Simulation summary

At the DFT-HSE06 level, the BiAsS3(101) surface (Pnma) (top layer S, then AsS and S, from the bulk band edges) shows an electron affinity of 4.90 eV.
According to DFT-r2SCAN, the (11-23) surface of β-LaSc3(BO3)4 (R32) (ending in O over half a plane of O, La, half a plane of B, half a plane of O, half a plane of O, BO, half a plane of Sc and O, from the bulk band edges) has an electron affinity of 1.79 eV.
According to DFT-r2SCAN, the SrGa2(P2O7)2(001) surface (P-1) (top layer a half-occupied layer of SrGa, then O, from the bulk band edges) has an electron affinity of 0.50 eV.
At the DFT-HSE06 level, the strontium diselenite(001) surface (P-1) (top layer O, then Se, from the bulk band edges) shows an electron affinity of 2.75 eV.
According to DFT-HSE06, the caesium tetrathiomolybdate(101) surface (Pnma) (top layer 2 S, then Cs, from the bulk band edges) has an electron affinity of 3.44 eV.
According to DFT-r2SCAN, the LiLa2ReO6(001) surface (P21/c) (top layer 2 O, then LiRe, from the bulk band edges) has an electron affinity of 4.95 eV.
According to DFT-r2SCAN, the Cu2(PO4)F(10-1) surface (C2/c) (top layer O, then O and Cu, from the bulk band edges) has an electron affinity of 5.82 eV.
According to DFT-r2SCAN, the BaPr2MnS5(101) surface (I4/mcm) (top layer S, then BaMn, from the bulk band edges) (remark: 4f levels left out) has an electron affinity of 3.03 eV.
According to DFT-r2SCAN, the Ca9Sn3O2(10-10) surface (P-3m1) (top layer CaSn, then 2 Ca, from the bulk band edges) has an electron affinity of 3.15 eV.
At the DFT-HSE06 level, the (001) surface of CaMgGe (Pnma) (ending in Ca over Ge, from the bulk band edges) shows an electron affinity of 2.18 eV.
According to r2SCAN+rVV10, the Cu2In2Te3S(20-1) surface (C2) (top layer Cu, then S, from the bulk band edges) has an electron affinity of 4.65 eV.
According to r2SCAN+rVV10, the Ge3Te2Se(10-10) surface (P3m1) (top layer a half-occupied layer of GeTe, then GeTe, from the bulk band edges) has an electron affinity of 4.19 eV.
According to DFT-HSE06, the lanthanum orthotantalate(110) surface (C2/c) (top layer LaO, then O, from the bulk band edges) has an electron affinity of 0.09 eV.
According to DFT-HSE06, the Cd2Zn2Te3Se(11-1) surface (C2) (top layer CdTe, then ZnTe, from the bulk band edges) has an electron affinity of 4.03 eV.
At the DFT-r2SCAN level, the Na3Ca3AlP4(21-30) surface (P63mc) (top layer Na (out of NaCa), then Ca, Na (out of NaAlP), P, P, Ca, Na, P, AlP (out of NaAlP), Ca (out of NaCa) and NaCa, from the bulk band edges) shows an electron affinity of 1.07 eV.
According to DFT-HSE06, the CaSn2O4(001) surface (Imma) (top layer Sn, then 2 O, from the bulk band edges) has an electron affinity of 1.50 eV.
At the DFT-HSE06 level, the (001) surface of CuAlGeS4 (I-4) (ending in 2 S over CuAl, from the bulk band edges) shows an electron affinity of 3.70 eV.
At the DFT-HSE06 level, the BaZnGeSe4(110) surface (Ama2) (top layer 2 Se, then BaZnGe, from the bulk band edges) shows an electron affinity of 3.97 eV.
At the r2SCAN+U level, the Mg2V3O8(31-1) surface (C2/m) (top layer O, then O and VO, from the bulk band edges) shows an electron affinity of 4.69 eV.
According to DFT-r2SCAN, the Ca2CuF8(010) surface (C2/m) (top layer 2 F, then Ca2CuF4, from the bulk band edges) has an electron affinity of 8.58 eV.
According to r2SCAN+U, the crednerite CuMnO2(31-1) surface (top layer CuMnO2, then CuMnO2, from the bulk band edges) has an electron affinity of 3.99 eV.
According to DFT-HSE06, the spinel MgRh2O4(110) surface (Fd-3m) (top layer a half-occupied layer of O, then a half-occupied layer of Rh, a half-occupied layer of O and MgRhO2, from the bulk band edges) has an electron affinity of 3.36 eV.
According to DFT-r2SCAN, the AgPdGaO4(101) surface (Imma) (top layer a half-occupied layer of Ga, then Ag, from the bulk band edges) has an electron affinity of 4.97 eV.
According to DFT-HSE06, the CdZnTeSe(001) surface (Cc) (top layer Cd (out of CdZn), then TeSe, from the bulk band edges) has an electron affinity of 3.76 eV.